{"compound": "Hf₂Fe₉Al₈ intermetallic", "space_group": "R-3m", "method": "DFT (r2SCAN)", "hafnium 5d density of states at the Fermi energy per eV per hafnium atom": 0.32, "iron 3d density of states at the Fermi energy per eV per iron atom": 0.47, "aluminum 3p density of states at the Fermi energy per eV per aluminum atom": 0.18}
{"compound": "Co₂Rh₅Pt₂ intermetallic", "space_group": "C2/m", "method": "DFT (r2SCAN)", "cobalt 3d density of states at the Fermi energy per eV per cobalt atom": 0.85, "rhodium 4d density of states at the Fermi energy per eV per rhodium atom": 1.11, "platinum 5d density of states at the Fermi energy per eV per platinum atom": 0.61}
{"compound": "TbNi2B2C", "space_group": "I4/mmm", "method": "DFT (r2SCAN)", "terbium 5d density of states at the Fermi energy per eV per terbium atom": 0.54, "nickel 3d density of states at the Fermi energy per eV per nickel atom": 0.79, "boron 2p density of states at the Fermi energy per eV per boron atom": 0.24, "carbon 2p density of states at the Fermi energy per eV per carbon atom": 0.090}
{"compound": "Mg₂Co₃Ge (magnesium cobalt germanide)", "space_group": "P6₃/mmc", "method": "DFT (r2SCAN)", "cobalt 3d density of states at the Fermi energy per eV per cobalt atom": 1.08, "germanium 4s density of states at the Fermi energy per eV per germanium atom": 0.014, "germanium 4p density of states at the Fermi energy per eV per germanium atom": 0.37}